Computed values

Calculations on Ga on As's site near the interface of Al2O3 on As-terminated GaAs(001) (6.5 Å into the GaAs from interface 2, the lower As-terminated (001) face of GaAs against Al2O3, at a site bonded to 4 Ga) with HSE06 (remark: one site in one model; this method missed its lab check) yield a Fermi level position above the GaAs VBM where the stable charge state changes between -1 and -2 of 0.80 eV, a (-1/-2) charge transition level below the CBM of GaAs of 0.45 eV, a -1/-2 CTL referenced to the VBM of amorphous Al₂O₃ of 4.48 eV and a (-1/-2) charge transition level below the CBM of amorphous Al₂O₃ of 0.96 eV. Calculations on an O vacancy near the interface of HfO2 on GaAs(110) (0.8 Å into the amorphous HfO2 from interface 1, the upper (110) face of GaAs against HfO2, at a site bonded to 1 Ga + 2 Hf) with r2SCAN (remark: one site in one model; one charge is only metastable; the same calculation in HSE06 missed its lab check) yield a Fermi level position above the GaAs VBM where the stable charge state changes between +1 and 0 of -0.48 eV.